Q: What does rSCAN give for In3Ga2As4Sb [R3m] (at 3 GPa)?
A: The theoretical band-gap energy is 0.00 eV.

Q: What does DD-PBE0 give for NaCl [P42/mnm]?
A: The theoretical band-gap energy is 9.05 eV.
As measured, NaCl (Fm-3m) has a band gap of 8.97 eV.

Task: estimate the hybrid DFT (HSE06) result for YbNi2Si2 [I4/mmm] (under biaxial strain of +1.5% in the (100) plane).
Answer: theoretical band-gap energy 0.00 eV

Task: estimate the hybrid DFT (HSE06) result for YTeF [P6_3mc].
Answer: theoretical band-gap energy 2.17 eV

Q: What does hybrid DFT (HSE06) give for Ti2WNi [Fm-3m] (+0.5% strain applied along the [001] axis)?
A: The theoretical band-gap energy is 0.00 eV.

Q: What does DFT (r2SCAN) give for CuInGeS4 [I-4] (on the lattice of CuInSiS4)?
A: The theoretical band-gap energy is 1.69 eV.

Task: estimate the DFT (LDA) result for Sc2S [P6_3/mmc].
Answer: theoretical band-gap energy 0.00 eV

Task: estimate the hybrid DFT (HSE06) result for Ca4Fe [Pm-3m].
Answer: theoretical band-gap energy 0.00 eV